Relaxed structures from a DFT study of the gas-phase abstraction Rh(EtCp)(cod) + OH → Rh(cyclo[CH2CH2CHCHCH2CHCHCH])(EtCp) + H2O; cod: 1,5-cyclooctadiene

They can include metastable forms and fragments. Learned potentials proposed many of the starting structures.

The reactants' complex (15 C, 22 H, 1 O and 1 Rh atoms, doublet), relaxed in ωB97X-D3(BJ):
39
pbc="F F F"
Rh -0.353 -0.38 -0.136
C 2.96 -0.494 -2.288
H 2.902 -0.811 -1.234
H 3.889 0.073 -2.455
H 3.013 -1.404 -2.907
C 1.738 0.346 -2.657
H 1.795 1.33 -2.161
H 1.731 0.561 -3.741
C 0.431 -0.303 -2.282
C 0.199 -1.685 -2.05
H 0.969 -2.448 -1.986
C -1.16 -1.837 -1.662
H -1.649 -2.772 -1.387
C -1.83 -0.576 -1.878
H -2.894 -0.383 -1.743
C -0.857 0.362 -2.254
H -1.027 1.419 -2.462
C 0.014 1.691 0.413
H 0.411 2.176 -0.485
C 0.898 0.882 1.123
H 1.894 0.736 0.701
C 0.747 0.52 2.592
H 0.294 1.37 3.125
H 1.754 0.396 3.015
C -0.049 -0.775 2.836
H -0.546 -0.742 3.824
H 0.655 -1.614 2.843
C -1.073 -1.065 1.761
H -1.327 -2.123 1.637
C -1.977 -0.122 1.254
H -2.87 -0.514 0.757
C -2.09 1.304 1.779
H -3.148 1.608 1.775
H -1.775 1.328 2.833
C -1.271 2.295 0.943
H -1.05 3.213 1.519
H -1.87 2.612 0.075
O 1.425 -1.635 0.491
H 1.096 -2.542 0.474
